Computed values

Compound & Space group & System & Method & Remark & Result \\
\hline
tetragonal Ti$_2$PdSn & I4/mmm & - & r²SCAN & - & Curie temperature 211 K \\
monoclinic Cu$_2$Au$_2$Ge & C2/m & Au-197 Moessbauer spectrometry & r²SCAN & - & quadrupole splitting (Au) -1.28 mm/s; field gradient Vzz (Au) -11.6 ×10²¹ V/m²; field gradient's asymmetry (Au) 0.53 \\
Cs2Hg3Sn2S8 & P-1 & holes & HSE06 with spin–orbit coupling & - & highest power factor over relaxation time (600 K) 18 ×10¹⁰ W/(m K² s); highest power factor over relaxation time (900 K) 23 ×10¹⁰ W/(m K² s) \\
Pd(111) on LiTaO3(11−20) (lithium niobate structure) & - & - & r2SCAN+rVV10 & this method failed a lab check: a work of adhesion's change between two substrates & work of separation 1.01 J/m²; work of adhesion (at most twice the metal's surface energy) 1.01 J/m²; contact angle 118 degrees \\